First-principles data

Crystal; Symmetry; System; Theory; Remark; Result
β-gallium oxide; C2/m, #12; Ti(Ga)-Oᵢ pair, ground-state structure at each charge state q; DD-r2SCAN; not checked against measurements; "relaxation volume at charge +1, Fermi level at the top of the valence band 7.9 Å³; defect relaxation volume in charge state +1 at EF = E_CBM 15.1 Å³; dΔE_f/dε for (001) in-plane biaxial strain (positive in tension), q = +1, εF = 0 at the VBM -115 meV/%; strain coefficient of the formation energy for uniaxial stress along [100], tension positive, charge state q = +1, EF = VBM -6 meV/%"
a-In-Ga-Zn-O (In:Ga:Zn = 10:1:1) containing an H_i defect; -; -; HSE06; "a learned potential made the glass; the activation energy is too high, to judge by measurements"; SD across samples of the long-range migration barrier (from the deepest site), charge +1 0.15 eV
gas-phase dissociation Ru(PhEt)(C4H6) → Ru(PhEt) + 1,3-C4H6; -; PhEt: ethylbenzene, ligand: butadiene; B2GP-PLYP-D3(BJ)//ωB97X-D3(BJ); not checked against measurements; bond cleavage energy at 0 K 3.96 eV
cubic iridium; Fm3̄m, #225; C-N interstitial pair, supercell: 108 sites, separation: 2.16 Å, shared host neighbors: 3, Ir neighbors: 6 for C, 4 for N; r²SCAN; "not checked against measurements; may not be converged with the cell's size"; binding energy Eb (positive values indicate an attractive interaction) -1.335 eV
(100)-oriented Si₀.₅Ge₀.₅ with a 2×1 surface whose dimer atoms each carry one Cl; -; "etch step (*Ge)(*Si)GeCl2 + Cl2(g) → (*Si)GeCl3 + *GeCl (Cl2 breaking the Ge-Ge back bond; once the site has reacted with 1 Cl2), at the Ge that starts bonded to Cl at 2.18, Cl at 2.27, Si at 2.44 and Ge at 2.52 Å, whose 2.52 Å bond breaks, 1.22 nm² cell"; HSE06-D3(BJ)//r2SCAN+rVV10; "r2SCAN+rVV10 missed its lab check on barriers; a lower path may exist; includes the strain of a crowded layer; one random arrangement of the alloy"; "ΔE‡ relative to the adsorbed reactants 0.57 eV; transition-state energy minus the sum of the isolated reactant energies 0.49 eV; back-reaction barrier 2.25 eV; overall Ea (max. rise from any state to a later state) 0.57 eV"
tetragonal (P4mm) BaTiO₃(001) sandwiched between RuO₂-terminated SrRuO₃(001) electrodes under short-circuit conditions; -; 17 cation planes thick, ending in BaO, cubic perovskite SrRuO3 strained to fit the film, abrupt single-domain model, with Ca in place of all the outermost cations at its top interface, polarized toward the top interface; r2SCAN+rVV10; "the same calculation in HSE06 missed its lab check; sensitive to spin"; "electron SBH at the interface on the tail side of the polarization vector 1.11 eV; n-type SBH (polarization into the interface) 0.36 eV; hole injection barrier at the electrode from which the polarization points away 1.10 eV; p-type SBH (polarization into the interface) 1.85 eV"
otherwise clean In₀.₅Ga₀.₅As(110) surface; -; reaction CH3* + H* → CH4(g) (recombinative desorption) at two bonded surface atoms (Ga-CH3 and As-H), surface cell area 1.46 nm²; rev-vdW-DF2//r2SCAN+rVV10; "not checked against measurements; one random arrangement of the alloy"; "reaction energy to the separated products -0.35 eV; ΔE_rxn (adsorbed products, before desorption) -0.49 eV; product desorption energy 0.14 eV"
dissociation of gaseous CHF₂OCH₃ into CHF₂O and CH₃; -; parent molecule: difluoromethyl methyl ether; PBE0-D3(BJ)//ωB97X-D3(BJ); not checked against measurements; bond cleavage energy at 0 K 3.73 eV
CHCHCCHC* → CHCCHC* + CH* on Ni(111); -; -; harmonic transition-state theory on optB88-vdW//rev-vdW-DF2; "the same calculation in rev-vdW-DF2 missed its lab check on barriers; the barrier may be too low, as DFT didn't follow the whole path"; "log10(k1/s⁻¹), forward step, T = 200 °C 0.1; log10(k1/s⁻¹), forward step, T = 300 °C 2.4; log10(k1/s⁻¹), forward step, T = 400 °C 4.0; log10 of the reverse rate constant in s⁻¹ at 300 °C, per site at unit coverages 3.7"
H-covered Si(001)-2×1, strained by −1.5% in its plane; -; "reaction H* + H* → H2(g) (recombinative desorption; both atoms leave one Si atom) with both atoms from the first of two neighbouring top atoms that aren't dimerised (SiH-H and SiH-H), 2.29 nm² cell"; transition-state theory on r2SCAN+rVV10; "this method missed its lab check on barriers; a higher saddle may lie on the way"; "log10[k(400 °C)/s⁻¹] -1.0; log10[k(600 °C)/s⁻¹] 2.7; log10[k(800 °C)/s⁻¹] 5.0; log10[k(1000 °C)/s⁻¹] 6.6"
single gas-phase pair of neutral N atoms; -; lowest state found, E(AB) − E(A) − E(B); scalar-relativistic PBE0; not checked against measurements; "pair potential V(r) at r = 0.25 Å 760.6 eV; pair potential V(r) at r = 0.3 Å 519.0 eV; pair potential V(r) at r = 0.35 Å 373.8 eV; pair potential V(r) at r = 0.4 Å 273.7 eV; pair potential V(r) at r = 0.45 Å 196.7 eV; pair potential V(r) at r = 0.5 Å 138.2 eV"
4H-silicon carbide; -; S(C)-Oᵢ pair, polytype 4H, total charge Q = 0, local symmetry Cs; RPBE at r2SCAN's lattice; the structure may be metastable in r2SCAN; ⟨d(O–Si)⟩ over 3 Si neighbors of the defect O 1.757 Å